Q: What does GGA-PBEsol give for AlB2P2As in I-4m2?
A: The bulk modulus B_0 is 124 GPa.

Q: What does DFT-LDA give for Pb4Se2STe in Pm?
A: The cell volume per atom is 34.0 A^3/atom.

Task: estimate the GGA-PBEsol result for HfPtZn in P-62m.
Answer: cell volume per atom 16.7 A^3/atom

Task: estimate the r2SCAN meta-GGA result for Cu2CdSiS2Se2 in Fmm2 (at 2 GPa).
Answer: cell volume per atom 20.2 A^3/atom